Calculated properties

Ti3TaNb (space group C2/m), (110)-oriented surface, 9.6 Å thick film
functional: SevenNet-l3i5 (machine-learned potential)
E_surf: 1.61 J/m2

SrScAgSeTe2 (space group Cmcm), (110)-oriented surface, 8.1 Å thick film
functional: r²SCAN
E_surf: 0.51 J/m2

ordered MgTe0.5S2.5 (space group C2/c)
functional: GGA-PBEsol
formation energy from the elements: -0.61 eV per atom

cubic calcium metasilicate perovskite (space group Pm-3m), substitutional iridium impurity at the calcium site (IrCa), 1/7 substitution
functional: GGA-PBEsol
cell spin magnetic moment: 3 μB
maximum local spin moment: 2.334 μB